aqueous [Ru(C6H5O7)(H2O)3]⁻ ion, octahedral, singlet, ligand bound by 1 alcohol OH and 2 carboxyl O, protonated at coordinated alcohol O; ligand, in any protonation state: citrate / B3LYP-D4/C-PCM with no outer waters / O–H distance for the bond involving the most positive hydrogen atom 0.971 Å / vibrational ZPE 508.6 kJ/mol / coordination number of Ru 6
amorphous In-Ga-Zn oxide (In:Ga:Zn = 1:3:2), O atom (bonded to 2 Ga and 1 Zn at 1.83 to 1.97 Å), defect-free, quenched sample 6 / r2SCAN (remark: such values missed their lab check; a learned potential made the glass) / ¹⁷O quadrupolar coupling constant C_Q 4.68 MHz / asymmetry parameter of the nuclear quadrupole interaction 0.41
clean NiSi(010) surface (indexed in Pnma with b as the shortest axis), Cl atom (bonded to Ta; Cl-Ta 2.35 Å) of intact adsorbed TaCl5, coverage 0.89 per nm² / r²SCAN ΔSCF on r²SCAN+rVV10 geometries (remark: not checked against measurements; the thin slab distorts; the surface is metastable, as it has a lower form; at best metastable, as a reacted form is lower; a charge-transfer final state, so the main line may lie higher) / ΔE_B(Cl 2p3/2) + Φ(adsorbate-free surface), relative to the average over 5 Cl bonded to Ta in gaseous TaCl5 -3.15 eV / final-state (screening) part of the Cl 2p3/2 shift (relative to Cl bonded to Ta in gaseous TaCl5, a mean over 5 such atoms, after adding the adsorbate-free surface's work function) -2.10 eV
gas-phase reaction NbCp(CO)4 → NbCp(CO)3 + CO / a collision-limit estimate on PBE0-D3(BJ) with Lindemann falloff (remark: not checked against measurements; a ground state's spin is unsure; the products need a change of spin) / upper-limit log10 k (k in s⁻¹) at 300 °C with 100 Pa of N2 as bath gas 0.7
gaseous InH3(NMe3), name: trihydrido(trimethylamine)indium / binary-encounter-Bethe (BEB) theory on G0W0 levels//ωB97X-D3(BJ) (remark: not checked against measurements) / total ionization cross section at an incident electron energy of 10 eV 0.117 Å² / total ionization cross section at an incident electron energy of 12 eV 1.07 Å² / total ionization cross section at an incident electron energy of 15 eV 2.70 Å² / total ionization cross section at an incident electron energy of 20 eV 6.33 Å² / total ionization cross section at an incident electron energy of 30 eV 11.7 Å² / total ionization cross section at an incident electron energy of 50 eV 16.1 Å²
gas-phase dissociative electron attachment e⁻ + MoCpCl2 → MoCl2⁻ + Cp / CCSD(T)//ωB97X-D3(BJ) (remark: not checked against measurements) / thermochemical threshold at 0 K 1.50 eV
amorphous SiOₓ with x = 1.75 (modelled as Si40O70), one NH3 molecule, at one cell's lowest site, centred 2.49 Å from the nearest atom of the undisturbed glass, closest contact H to O 2.21 Å, at rest / r²SCAN+rVV10 (remark: the glass is a bond-switching model) / 7th highest harmonic frequency of the guest (host atoms fixed) 580 cm-1 / 8th highest harmonic frequency of the guest (host atoms fixed) 560 cm-1 / 9th highest harmonic frequency of the guest (host atoms fixed) 250 cm-1 / 10th highest harmonic frequency of the guest (host atoms fixed) 230 cm-1 / 11th highest harmonic frequency of the guest (host atoms fixed) 210 cm-1 / 12th highest harmonic frequency of the guest (host atoms fixed) 160 cm-1
clean (110) surface of molybdenum, band of the umbrella of CH3 bonded to C (one mode per cell) at the reacting site after the step Pt(MeCp)Me3 → Pt(MeCp)Me2* + Me*, 1.1 nm² cell / r²SCAN+rVV10 (remark: not checked against measurements; other bonds also changed, which the equation doesn't show; the product may have lower forms) / I_IR per cell (E ⊥ surface) 0.4 km/mol
a single Ir adatom on Nb(110) / r²SCAN+rVV10 / distance to the closest Nb atom at the transition state for the easiest surface hop 2.40 Å / vertical distance above the clean surface's outermost atom at the saddle of the minimum-barrier hop 1.79 Å / Bader charge in the transition state (TS) of the easiest hop -1.12 e / magnitude of the adatom's Hirshfeld magnetic moment (spin only) at the easiest hop's transition state 0.00 Bohr magnetons
Au on 1L 1T-PtSe2 (one adsorbed atom) / rev-vdW-DF2 (remark: the same calculation in r2SCAN+rVV10 missed its lab check on barriers) / activation energy for adatom hopping along the easiest direction 0.177 eV
bare rutile SnO2(110), etch step CH2F2(g) → CH2F (on 1 O and 1 Sn) + F (on 1 Sn) (CH2F2 breaking its C-F bond), 1.29 nm² cell / transition-state theory on rev-vdW-DF2//r²SCAN+rVV10 (remark: not checked against measurements; sensitive to the slab's thickness) / log10 of the elementary-step rate per free surface site in s⁻¹ from the gas at p = 1 Torr and T = 25 °C -5.2 / log10 of the elementary-step rate per free surface site in s⁻¹ from the gas at p = 1 Torr and T = 250 °C -2.6 / log10 of the elementary-step rate per free surface site in s⁻¹ from the gas at p = 1 Torr and T = 600 °C -0.9 / log10(k/s⁻¹) for barrier crossing from the adsorbed state at 25 °C -4.9 / log10(k/s⁻¹) for barrier crossing from the adsorbed state at 250 °C 2.5 / log10(k/s⁻¹) for barrier crossing from the adsorbed state at 600 °C 6.5
Ti diffusion along the coincidence interface of Rh(111) with Ta-terminated WC-type TaN(0001), matched at 16:13 surface cells, rotated by 13.9°, TaN strained by 1.5% and 1.5% / PBEsol (remark: the same calculation in r2SCAN missed its lab check; an idealized interface) / Q = E_f + E_m along [-101] (E_f = 0 if no defect must form) 3.34 eV / Q = E_f + E_m along [1-21] (E_f = 0 if no defect must form) 3.34 eV / minimum activation energy over directions, referenced to bulk diffusion -0.73 eV / lowest grain-boundary diffusion activation energy relative to bulk, including the segregation energy -0.60 eV
one Se atom on free-standing monolayer h-BN with a four-atom hole (one N and its three neighbours), where it lands / r²SCAN+rVV10 (remark: bonds of the sheet break open) / distance to the membrane center plane 0.20 Å / partial charge on Se (Bader) 1.23 e / PAW-sphere magnetic moment of Se 0.33 Bohr magnetons / distance d(Se–N) from the guest Se to the sheet's closest N 1.78 Å / maximum displacement magnitude u_max among sheet atoms 0.56 Å / net spin magnetic moment μ_s 0.00 Bohr magnetons
polar Pca2₁ orthorhombic ZrO2, clamped to the polar phase's (011) plane at -1% biaxial strain, in its own lowest orientation / r²SCAN+rVV10 / CN_eff(Zr) 6.8 / average first-shell bond length of Zr 2.141 Å / CN_eff(O) 3.4 / average first-shell bond length of O 2.139 Å
cubic Y2O3, yttrium-site silicon adjacent to yttrium-site zirconium, charge -2, C1 symmetry / RPBE at r²SCAN's lattice / mean separation of the defect's silicon atom from 2 neighbouring oxygen atoms 1.801 Å
monoclinic InGaZnO4 [P2/m], oxygen-site nitrogen adjacent to oxygen-site nitrogen, Ga and Zn ordered in rows, charge +2, spin 1, on the O site with 2 Ga and 2 Zn at a mean 1.99 Å and the O site with 3 In and 1 Zn at a mean 2.12 Å, about C1 symmetry, nucleus: O with 2 Ga at 1.85 to 2.13 Å and 2 Zn at 2.03 to 2.04 Å, 4.04 Å from the atom with the most spin / r²SCAN on HSE06 geometries (remark: the ground state is unsure; in a test radical the isotropic part was over 25% off the all-electron value) / ¹⁷O hyperfine coupling (A_xx + A_yy + A_zz)/3 -4.25 MHz / anisotropic ¹⁷O hyperfine coupling constant b (A∥ = a + 2b) -0.99 MHz
a-In-Ga-O (cation ratio In:Ga = 3:1), O atom (bonded to 4 In; 3.57 Å from the defect) at interstitial H (charge -1; as a hydroxyl; nearest metals In at 2.4 Å, In at 2.6 Å, In at 2.8 Å, In at 2.8 Å and In at 3.5 Å) / HSE06 on r²SCAN geometries (remark: such values missed their lab check; a learned potential made the glass; it may ionize in a larger cell; metals trap two of the electrons, and in HSE06 such forms are almost never as stable as charge +1; includes a lasting rearrangement of the glass) / ¹⁷O quadrupolar coupling constant C_Q -2.14 MHz
cubic Au [Fm-3m], migration of the fluorine interstitial / r2SCAN (remark: not checked against measurements) / migration barrier for 3D diffusion without ZPE correction 0.37 eV / migration energy for three-dimensional diffusion including zero-point energy 0.35 eV
AlSb, aluminum-site tungsten / DD-RSH-CAM (remark: unreliable, as a larger cell changes the relaxation energy greatly) / lattice reorganization energy λ (e⁻ capture, initial q = +1) 0.16 eV
a-InGaZnO (In:Ga:Zn = 1:1:4), Ga atom (with a share of the trapped electrons; neighbours O at 1.91, 1.91 and 1.93 Å; nearest metal Zn at 2.56 Å; 1.54 Å from the defect) at an O vacancy (charge 0; the missing O was bonded to 1 Ga and 2 Zn; nearest metals Ga at 1.5 Å, Zn at 1.7 Å, Zn at 2.2 Å, Zn at 3.1 Å and Zn at 3.2 Å) / r²SCAN ΔSCF (remark: not checked against measurements; a learned potential made the glass) / Ga 2p core-level binding energy shift relative to the Ga average in the defect-free film -0.28 eV
bond-breaking step CCHCHCC* → CHCHC* + C2* on η2-CuAl(001) (b < c < a) terminated in Al/Cu / harmonic transition-state theory on RPBE//rev-vdW-DF2 / log10 of the forward rate coefficient in s⁻¹ at 200 °C -8.8 / log10 of the forward rate coefficient in s⁻¹ at 300 °C -5.1 / log10 of the forward rate coefficient in s⁻¹ at 400 °C -2.5 / 300 °C reverse rate constant per site at unit coverages, log10(k/s⁻¹) 6.7
hydroxylated monoclinic-phase HfO2(001) at 7.6 bridging OH per nm², reaction O-TaCl4* + H2O → O-TaCl3(OH)* + HCl (co-reactant's ligand exchange; following O-H* + TaCl5 → O-TaCl4* + HCl; the grafted Ta is bonded to two O of the surface), 1.06 nm² cell / HSE06-D3(BJ)//r²SCAN+rVV10 / computed initial band gap E_g of the thin slab with its surface states 4.50 eV / highest occupied level of the slab relative to the vacuum level before the reaction -8.46 eV / slab LUMO energy relative to vacuum before the reaction step -3.95 eV
clean (111) surface of aluminum, O atom (in C12H10Co2O6; bonded to C; one of 4 alike) of reacted dicobalt hexacarbonyl tert-butylacetylene (rearranged), coverage 0.91 per nm² / r²SCAN+rVV10 (remark: other products may be lower) / O–C bond length 1.15 Å / height above the topmost non-hydrogen atom of the adsorbate-free surface 3.8 Å
reaction Ti(CH3)Cl3* → TiCl3* + CH3* on Al-terminated γ-TiAl(110) precovered with 8.8 H per nm², 1.37 nm² cell / r²SCAN+rVV10//rev-vdW-DF2 (remark: the same calculation in rev-vdW-DF2 missed its lab check on clean surfaces' barriers; the energy of spin polarization is rev-vdW-DF2's; the slab's lower magnetic state isn't used) / intrinsic activation energy of the surface step, from the adsorbed reactant 0.92 eV / E_a,app (from the gas-phase reactant) -1.62 eV / transition-state destabilisation relative to the clean surface, both energies referenced to the gas (positive = less stable) 0.13 eV